{"compound": "Cd₄Zn₂S₃Se₃", "space_group": "No. 156", "method": "DFT (r2SCAN)", "elastic constant C13 [GPa]": 41.67, "elastic constant C33 [GPa]": 107.7, "elastic constant C44 [GPa]": 15.65, "Poisson's ratio (Hill average)": 0.356, "longitudinal speed of sound in a polycrystal [km/s]": 4.072, "transverse speed of sound in a polycrystal [km/s]": 1.927}
{"compound": "NbWMo₂", "space_group": "No. 123", "method": "DFT (r2SCAN)", "elastic constant C13 [GPa]": 156.8, "elastic constant C33 [GPa]": 466.8, "elastic constant C44 [GPa]": 94.38, "Poisson's ratio (Hill average)": 0.307, "longitudinal speed of sound in a polycrystal [km/s]": 5.884, "transverse speed of sound in a polycrystal [km/s]": 3.106}
{"compound": "WRhCu2", "space_group": "P4/mmm", "method": "DFT-PBEsol", "elastic constant C13 [GPa]": 214.0, "elastic constant C33 [GPa]": 235.2, "elastic constant C44 [GPa]": 103.4, "Drude plasma energy (mean over directions) [eV]": 5.093, "Drude plasma energy (in the basal plane) [eV]": 5.633, "Drude plasma energy (along c) [eV]": 3.788}
{"compound": "LaAuSb", "space_group": "No. 156", "method": "hybrid DFT (HSE06)", "elastic constant C13 [GPa]": 43.10, "elastic constant C33 [GPa]": 85.40, "elastic constant C44 [GPa]": 46.10, "Poisson's ratio (Hill average)": 0.257, "longitudinal speed of sound in a polycrystal [km/s]": 3.740, "transverse speed of sound in a polycrystal [km/s]": 2.138}
{"compound": "Y₂PtCu", "space_group": "No. 123", "method": "hybrid DFT (HSE06)", "elastic constant C13 [GPa]": 66.39, "elastic constant C33 [GPa]": 144.1, "elastic constant C44 [GPa]": 39.85, "Poisson's ratio (Hill average)": 0.316, "longitudinal speed of sound in a polycrystal [km/s]": 4.089, "transverse speed of sound in a polycrystal [km/s]": 2.120}
{"compound": "BaZn₂Si", "space_group": "No. 166", "method": "hybrid DFT (HSE06)", "elastic constant C13 [GPa]": 24.23, "elastic constant C33 [GPa]": 60.05, "elastic constant C44 [GPa]": 22.85, "Poisson's ratio (Hill average)": 0.310, "longitudinal speed of sound in a polycrystal [km/s]": 3.631, "transverse speed of sound in a polycrystal [km/s]": 1.905}
{"compound": "MgPbSSe", "space_group": "P-6m2", "method": "DFT (LDA)", "elastic constant C13 [GPa]": 44.70, "elastic constant C33 [GPa]": 143.1, "elastic constant C44 [GPa]": 29.99, "Poisson's ratio (Hill average)": 0.312, "longitudinal speed of sound in a polycrystal [km/s]": 4.025, "transverse speed of sound in a polycrystal [km/s]": 2.103}
{"compound": "Sr₃SSe₂", "space_group": "No. 164", "method": "DFT (r2SCAN)", "elastic constant C13 [GPa]": 30.88, "elastic constant C33 [GPa]": 79.66, "elastic constant C44 [GPa]": 38.82, "Poisson's ratio (Hill average)": 0.227, "longitudinal speed of sound in a polycrystal [km/s]": 4.606, "transverse speed of sound in a polycrystal [km/s]": 2.738}
{"compound": "FrYSe2", "space_group": "R-3m", "method": "DFT-PBEsol", "elastic constant C13 [GPa]": 23.72, "elastic constant C33 [GPa]": 79.63, "elastic constant C44 [GPa]": 24.35, "Poisson's ratio (Hill average)": 0.252, "longitudinal speed of sound in a polycrystal [km/s]": 3.370, "transverse speed of sound in a polycrystal [km/s]": 1.941}
{"compound": "BeCdZn₂S₄", "space_group": "No. 160", "method": "DFT-PBEsol", "elastic constant C13 [GPa]": 48.54, "elastic constant C33 [GPa]": 156.0, "elastic constant C44 [GPa]": 25.84, "Poisson's ratio (Hill average)": 0.321, "longitudinal speed of sound in a polycrystal [km/s]": 5.307, "transverse speed of sound in a polycrystal [km/s]": 2.722}
{"compound": "AuSnSb", "space_group": "No. 156", "method": "vdW-DF-cx", "elastic constant C13 [GPa]": 67.73, "elastic constant C33 [GPa]": 85.35, "elastic constant C44 [GPa]": 40.79, "Poisson's ratio (Hill average)": 0.393, "longitudinal speed of sound in a polycrystal [km/s]": 3.060, "transverse speed of sound in a polycrystal [km/s]": 1.286}
{"compound": "NbRu₂Pt", "space_group": "No. 123", "method": "DFT-PBEsol", "elastic constant C13 [GPa]": 228.4, "elastic constant C33 [GPa]": 434.9, "elastic constant C44 [GPa]": 227.4, "Drude plasma energy (mean over directions) [eV]": 6.021, "Drude plasma energy (in the basal plane) [eV]": 6.262, "Drude plasma energy (along c) [eV]": 5.508}
{"compound": "HgCdZn6Se8", "space_group": "P-42m", "method": "DFT-PBEsol", "elastic constant C13 [GPa]": 51.39, "elastic constant C33 [GPa]": 81.04, "elastic constant C44 [GPa]": 33.14, "Poisson's ratio (Hill average)": 0.327, "longitudinal speed of sound in a polycrystal [km/s]": 3.998, "transverse speed of sound in a polycrystal [km/s]": 2.028}
{"compound": "Mg3Cd2ZnS6", "space_group": "P3m1", "method": "DFT-PBEsol", "elastic constant C13 [GPa]": 44.24, "elastic constant C33 [GPa]": 97.36, "elastic constant C44 [GPa]": 16.83, "Poisson's ratio (Hill average)": 0.359, "longitudinal speed of sound in a polycrystal [km/s]": 5.053, "transverse speed of sound in a polycrystal [km/s]": 2.373}
{"compound": "AlGeTe3", "space_group": "P-31m", "method": "DFT (LDA)", "elastic constant C13 [GPa]": 10.36, "elastic constant C33 [GPa]": 29.10, "elastic constant C44 [GPa]": 6.40, "Poisson's ratio (Hill average)": 0.269}
{"compound": "ZrPtAg", "space_group": "I4mm", "method": "DFT-PBEsol", "elastic constant C13 [GPa]": 112.2, "elastic constant C33 [GPa]": 269.8, "elastic constant C44 [GPa]": 68.19, "Poisson's ratio (Hill average)": 0.335}
{"compound": "Pd₂AuIn", "space_group": "No. 123", "method": "DFT-PBEsol", "elastic constant C13 [GPa]": 143.2, "elastic constant C33 [GPa]": 221.8, "elastic constant C44 [GPa]": 85.38, "Poisson's ratio (Hill average)": 0.334, "longitudinal speed of sound in a polycrystal [km/s]": 4.324, "transverse speed of sound in a polycrystal [km/s]": 2.157}
{"compound": "Cd₂Be₂SSe₃", "space_group": "No. 156", "method": "DFT-PBEsol", "elastic constant C13 [GPa]": 41.76, "elastic constant C33 [GPa]": 149.9, "elastic constant C44 [GPa]": 16.16, "Poisson's ratio (Hill average)": 0.337, "longitudinal speed of sound in a polycrystal [km/s]": 4.330, "transverse speed of sound in a polycrystal [km/s]": 2.148}
{"compound": "Al₄NPAs₂", "space_group": "No. 115", "method": "DFT-PBEsol", "elastic constant C13 [GPa]": 70.60, "elastic constant C33 [GPa]": 113.9, "elastic constant C44 [GPa]": 56.85, "Poisson's ratio (Hill average)": 0.282, "Vickers hardness (empirical estimate) [GPa]": 7.140, "longitudinal speed of sound in a polycrystal [km/s]": 6.737}
{"compound": "Sc₂CuIn", "space_group": "No. 123", "method": "SG4", "elastic constant C13 [GPa]": 69.59, "elastic constant C33 [GPa]": 112.6, "elastic constant C44 [GPa]": 62.53, "Poisson's ratio (Hill average)": 0.281, "longitudinal speed of sound in a polycrystal [km/s]": 4.945, "transverse speed of sound in a polycrystal [km/s]": 2.731}
{"compound": "Li4SrSb2", "space_group": "R-3m", "method": "DFT-PBEsol", "elastic constant C13 [GPa]": 9.51, "elastic constant C33 [GPa]": 67.23, "elastic constant C44 [GPa]": 20.30, "Poisson's ratio (Hill average)": 0.174, "longitudinal speed of sound in a polycrystal [km/s]": 4.243, "transverse speed of sound in a polycrystal [km/s]": 2.667}
{"compound": "chalcopyrite MgSnSb₂", "method": "DFT (r2SCAN)", "elastic constant C13 [GPa]": 32.93, "elastic constant C33 [GPa]": 56.62, "elastic constant C44 [GPa]": 25.33, "Poisson's ratio (Hill average)": 0.303, "longitudinal speed of sound in a polycrystal [km/s]": 3.771, "transverse speed of sound in a polycrystal [km/s]": 2.006}
{"compound": "AuAlS₂", "space_group": "No. 166", "method": "rev-vdW-DF2", "elastic constant C13 [GPa]": 49.82, "elastic constant C33 [GPa]": 331.8, "elastic constant C44 [GPa]": 11.62, "Poisson's ratio (Hill average)": 0.340, "longitudinal speed of sound in a polycrystal [km/s]": 4.465, "transverse speed of sound in a polycrystal [km/s]": 2.200}
{"compound": "Mg3Cd2ZnTe6", "space_group": "P-4m2", "method": "DFT-PBEsol", "elastic constant C13 [GPa]": 33.95, "elastic constant C33 [GPa]": 51.21, "elastic constant C44 [GPa]": 18.20, "Poisson's ratio (Hill average)": 0.346, "longitudinal speed of sound in a polycrystal [km/s]": 3.484, "transverse speed of sound in a polycrystal [km/s]": 1.692}
{"compound": "MgBe₂Zn₂Te₅", "space_group": "No. 160", "method": "DFT-PBEsol", "elastic constant C13 [GPa]": 28.77, "elastic constant C33 [GPa]": 102.8, "elastic constant C44 [GPa]": 17.59, "Poisson's ratio (Hill average)": 0.299, "longitudinal speed of sound in a polycrystal [km/s]": 3.976, "transverse speed of sound in a polycrystal [km/s]": 2.127}
{"compound": "Ti2CN4", "space_group": "P-3m1", "method": "DFT (LDA)", "elastic constant C13 [GPa]": 145.9, "elastic constant C33 [GPa]": 408.4, "elastic constant C44 [GPa]": 8.10, "Poisson's ratio (Hill average)": 0.441, "longitudinal speed of sound in a polycrystal [km/s]": 7.757, "transverse speed of sound in a polycrystal [km/s]": 2.530}
{"compound": "TiCo₄Ag₃", "space_group": "No. 139", "method": "DFT-PBEsol", "remark": "doubtful", "elastic constant C13 [GPa]": 133.8, "elastic constant C33 [GPa]": 194.0, "elastic constant C44 [GPa]": 95.35, "largest spin moment on one atom [μB]": 1.391, "Poisson's ratio (Hill average)": 0.326, "longitudinal speed of sound in a polycrystal [km/s]": 5.150}
{"compound": "InAl₆P₇", "space_group": "No. 160", "method": "DFT-PBEsol", "elastic constant C13 [GPa]": 45.89, "elastic constant C33 [GPa]": 160.3, "elastic constant C44 [GPa]": 37.90, "Poisson's ratio (Hill average)": 0.280, "Vickers hardness (empirical estimate) [GPa]": 6.519, "longitudinal speed of sound in a polycrystal [km/s]": 7.135}
{"compound": "Ag₂WSe₄", "space_group": "No. 121", "method": "BEEF-vdW", "remark": "doubtful: it relaxed to a cell whose proportions differ from the given one's by over 8%", "elastic constant C13 [GPa]": 3.87, "elastic constant C33 [GPa]": 8.89, "elastic constant C44 [GPa]": 4.55, "Poisson's ratio (Hill average)": 0.229}
{"compound": "TiIn₃", "space_group": "No. 139", "method": "DFT-PBEsol", "elastic constant C13 [GPa]": 47.28, "elastic constant C33 [GPa]": 144.2, "elastic constant C44 [GPa]": 45.63, "Drude plasma energy (mean over directions) [eV]": 3.804, "Drude plasma energy (in the basal plane) [eV]": 3.925, "Drude plasma energy (along c) [eV]": 3.549}
{"compound": "CdZn₃S₃Se", "space_group": "No. 160", "method": "DFT-PBEsol", "elastic constant C13 [GPa]": 44.14, "elastic constant C33 [GPa]": 120.6, "elastic constant C44 [GPa]": 23.74, "Poisson's ratio (Hill average)": 0.328, "longitudinal speed of sound in a polycrystal [km/s]": 4.756, "transverse speed of sound in a polycrystal [km/s]": 2.407}
{"compound": "ScAgAu", "space_group": "No. 107", "method": "hybrid DFT (HSE06)", "elastic constant C13 [GPa]": 75.36, "elastic constant C33 [GPa]": 195.8, "elastic constant C44 [GPa]": 57.76, "Poisson's ratio (Hill average)": 0.307}